First-principles data

Q: What does HSE12s give for PdMnP (P-62m, #189) (↑↑↓ spin order)?
A: The calculated band gap is 0.00 eV.